Computed values

With r²SCAN with the RPA's correction, we obtain for a neutral vacancy on the Zn sublattice in N2 Sr1 Zn2 (P3̄m1) an energy of a vacancy of Zn with the RPA's correction of 2.96 eV.